First-principles data

At the r2SCAN meta-GGA level, hcp Ru (-0.75% isotropic strain within the (10-10) plane) shows a near-Fermi-level density of states (DOS, window half-width ≈ 0.2 eV) of 0.770 states/eV per atom, a Fermi velocity averaged over the Fermi surface of 6.775 10⁵ m/s, an E_strained − E_unstrained of 3.697 meV atom⁻¹ and an average in-plane stress (σxx + σyy)/2 (tensile > 0) of -5.629 GPa. According to DFT (PBEsol), TaAs2 in P6222, No. 180 has a near-Fermi-level density of states (DOS, window half-width ≈ 0.2 eV) of 0.534 states/eV per atom. According to DFT (PBEsol), MgLaGa in P-62m (remark: doubtful) has a near-Fermi-level density of states (DOS, window half-width ≈ 0.2 eV) of 0.357 states/eV per atom. At the GFN1-xTB (tight binding) level, PtTiSe4 in P-3m1, No. 164 (-2% isotropic strain within the (0001) plane) (remark: doubtful: it relaxed to a cell whose proportions differ from the given one's by over 8%) shows a near-Fermi-level density of states (DOS, window half-width ≈ 0.2 eV) of 0.813 states/eV per atom, an E_strained − E_unstrained of 4.916 meV atom⁻¹ and an average in-plane stress (σxx + σyy)/2 (tensile > 0) of -2.181 GPa.